| compound | case | method | remark | acceptor ionization energy (0/-) [eV] | E$_{c}$ − ε(0/-) [eV] | observed |
|---|---|---|---|---|---|---|
| diamond cubic Si | O substitutional, M$_{tot}$ = 0 μ_B at q = 0, M$_{tot}$ = 1 μ_B at q = -1 | HSE06 | it has rearranged away from the named sites | 0.88 | 0.26 | Si (Fd-3m): defect level above the valence band 0.41 eV (for O, acceptor), defect level below the conduction band 0.16 eV (for O, acceptor (-/0), off-centre substitutional site) |